DFT results

compound  case  theory  remark  E_TS relative to the separated reactants [eV]
amorphous Si3N4, surface groups: 4.3 NH2/nm² + 4.3 NH/nm²  reaction N-H* + GeCl4 → N-GeCl3* + HCl, 1.16 nm² surface unit cell  rev-vdW-DF2//r2SCAN+rVV10  r2SCAN+rVV10 missed its lab check on barriers; its edge-sharing tetrahedra may be unusually reactive; one patch of a glass that a learned potential made; the slab has a lower form  -0.30